Computed values

When Ag3SI (space group Pmc2_1, no. 26) is calculated with DFT-HSE06, the computed lowest direct bandgap is 1.70 eV. In experiments on Ag3SI (α, Im-3m), the optical gap is 1.47 eV (298 K, quenched, photoacoustic spectroscopy).

We ran DFT-PBE on 2H-SiC (space group P63mc) and found that its computed lowest direct bandgap is 3.95 eV. When SiC (cubic, F-43m) is measured, the smallest direct gap is 6.0 eV (300 K).

We ran DFT-HSE06 on Ho4Ba3O9 (space group R32, no. 155) (remark: 4f levels left out) and found that its computed lowest direct bandgap is 4.80 eV.

We ran DFT-HSE06 on chalcopyrite AlLiTe2 and found that its computed lowest direct bandgap is 3.12 eV, its mass density is 4.01 g/cm³ and its signed distance to the hull of all other phases (positive above) is -68 meV atom⁻¹.